Crystal  Symmetry  System  Functional  Remark  Migration barrier (in all three dimensions) [eV]
zinc-blende gallium phosphide  F-43m  Co_i diffusion, neutral, unpaired electrons: 1  r2SCAN meta-GGA  The search reached its limit of time before it had tried every likely hop, so a lower path is likelier than usual  0.33